With DFT-r2SCAN, we obtain for Ba<sub>2</sub>NiRuTe<sub>6</sub> (space group C2, #5) a magnetic moment of 0.00 μ_B/atom.
With DFT-r2SCAN, we obtain for Mn<sub>3</sub>Zn<sub>2</sub>Ge<sub>5</sub> (space group P2<sub>1</sub>2<sub>1</sub>2<sub>1</sub>, #19) a magnetic moment of 0.00 μ_B/atom.